Calculated properties

## CuAgB2Se4 (I-4), temperature: 900, bands: hse06, doping: 19
Boltzmann transport at a constant relaxation time (r²SCAN's bands fitted to HSE06's, with spin-orbit coupling) results
CRTA Seebeck coefficient α at n_h = 10¹⁹ cm⁻³ and T = 900 K: 569 μV K⁻¹
hole inertial (conductivity) effective mass at 900 K for p = 10¹⁹ cm⁻³: 1.07 m₀
N_v*K* for 10¹⁹ holes/cm³ at T = 900 K: 4.2
maximum p-type power factor at 900 K (τ = 10 fs): 84.6 μW/(cm K²)
p-type PF_max (best axis, 900 K, τ = 10 fs): 101.3 μW/(cm K²)
p-type PF_best/PF_worst at 900 K and the optimal doping for the best axis: 2.0